Crystal; Symmetry; Case; Method; Result
(111)-oriented TbNi₄Pb surface; F4̄3m; -; RPBE; RPBE adsorption energy of C 1.58 eV
(112)-oriented LaIrP surface; I4₁md; -; RPBE; RPBE adsorption energy of C 2.75 eV
(001)-oriented CeCo₂Ge₂ surface; I4/mmm; -; RPBE; "RPBE adsorption energy of C 2.88 eV; RPBE Ead(CH₃) 0.71 eV; C adsorption energy minus CH₃ adsorption energy (RPBE) 2.17 eV"
RhCu7; Fm-3m; (111) surface; RPBE; RPBE adsorption energy of C 2.90 eV
AcCuSn; P63/mmc; (10-12) surface; RPBE; RPBE adsorption energy of C 2.57 eV
(0001)-oriented LaPt₆B₂ surface; R3̄m; -; RPBE; "RPBE adsorption energy of C 3.64 eV; RPBE Ead(CH₃) 0.65 eV; C adsorption energy minus CH₃ adsorption energy (RPBE) 2.99 eV"
(101)-oriented GdPd₂Cu₃ surface; Imm2; -; RPBE; RPBE adsorption energy of C 3.11 eV
(103)-oriented YPd₂P₂ surface; I4/mmm; -; RPBE; "RPBE adsorption energy of C 2.91 eV; RPBE Ead(CH₃) 0.72 eV; C adsorption energy minus CH₃ adsorption energy (RPBE) 2.19 eV"
ThRu2B2; Fddd; (111) surface; RPBE; RPBE adsorption energy of C 2.01 eV
Th3In5Po2; I4/mmm; (001) surface; RPBE; "RPBE adsorption energy of C 3.29 eV; RPBE Ead(CO) -0.44 eV; C adsorption energy minus CO adsorption energy (RPBE) 3.73 eV"
(210)-oriented LuIrGa surface; Pnma; -; RPBE; "RPBE adsorption energy of C 3.03 eV; RPBE adsorption energy of O -0.74 eV; RPBE adsorption energy of C relative to that of O 3.77 eV"
(0001)-oriented 1T-rhodium ditelluride surface; P3̄m1; -; RPBE; "RPBE adsorption energy of C 4.55 eV; RPBE Ead(CH₃) 1.05 eV; C adsorption energy minus CH₃ adsorption energy (RPBE) 3.50 eV"